Calculated properties

Formula	Symmetry	System	Functional	Average volume per atom [Å^3/atom]
ordered Zr0.5Ti0.5C	R-3m	-	PET-OMAD-S (machine-learned potential)	11.3
Pd-Au compound PdAu	R-3m	+0.75% biaxial strain parallel to (0001)	BLYP	17.9
K2LaYTe4	C2/m	-	PBE	38.0
YIn2AlO6 (yttrium indium aluminum oxide)	R3	-0.8% uniaxial deformation along [0001]	PBE	12.5